First-principles data

1. non-crystalline InGaZnO₄, O atom (neighbours Zn at 1.94 Å (which has 5 O), Ga at 1.95 Å (5 O), Ga at 2.02 Å (5 O), Zn at 2.08 Å (5 O)), sample 6, generated by quenching, no defect introduced, smeared by 1 eV, energy axis anchored to the peak position measured for ZnO: LAK with a full core hole on r2SCAN geometries (remark: not checked against measurements; a learned potential made the glass) peak cross-section of the O K-edge absorption (1st of 2 peaks) 1.19 Mb, peak cross-section of the O K-edge absorption (2nd of 2 peaks) 0.86 Mb